r2SCAN on HSE06 geometries predicts that substitutional Co (Co_Si) in silicon (Si) (charge -2, spin 3/2, about Td symmetry, nucleus: Si with 1 Co at 2.31 Å and 3 Si at 2.34 to 2.35 Å, 2.31 Å from the atom with the most spin, mean of 4 alike) (remark: sensitive to the k-mesh) has a net unpaired spin inside the atomic Voronoi polyhedron of 0.098 electrons.
HSE06 predicts that the Cl-H pair (Cl_C–Hᵢ) in 4H-silicon carbide (4H polytype, charge +1, spin 1/2, on the quasi-cubic site of C, about C1 symmetry, nucleus: Si with 4 C at 1.88 to 1.89 Å, 4.88 Å from the atom with the most spin) has a net unpaired spin inside the atomic Voronoi polyhedron of 0.009 electrons, a local s-channel spin population (PAW-sphere projection) of 0.004 electrons and a N_p↑ − N_p↓ in the atom's PAW sphere of 0.003 electrons.
HSE06 gives a Ni interstitial (Niᵢ) in monoclinic hafnium oxide (charge +1, spin 1/2, about Ci symmetry, nucleus: Hf with 7 O at 2.08 to 2.24 Å and 1 Ni at 2.48 Å, 2.48 Å from the atom with the most spin, mean of 2 alike) a net unpaired spin inside the atomic Voronoi polyhedron of -0.013 electrons, a N_p↑ − N_p↓ in the atom's PAW sphere of -0.001 electrons and a d-orbital spin population in the atom's PAW sphere of -0.011 electrons.
r2SCAN on HSE06 geometries gives the C-Mg pair (C_Si–Mg_Si) in α-quartz silica (charge -1, spin 1/2, about C1 symmetry, nucleus: C with 3 O at 1.21 to 1.32 Å, part of the defect, 2.55 Å from the atom with the most spin) a net unpaired spin inside the atomic Voronoi polyhedron of -0.001 electrons.
HSE06 gives a germanium–silicon divacancy (V_Ge–V_Si) in zinc blende SiGe (space group F-43m, cubic) (an ordered alloy, charge -2, spin 1, about Cs symmetry, nucleus: Ge with 3 Si at 2.41 to 2.42 Å, with the most spin, mean of 2 alike) a net unpaired spin inside the atomic Voronoi polyhedron of 0.320 electrons, a local s-channel spin population (PAW-sphere projection) of 0.058 electrons, a N_p↑ − N_p↓ in the atom's PAW sphere of 0.134 electrons and a d-orbital spin population in the atom's PAW sphere of 0.001 electrons.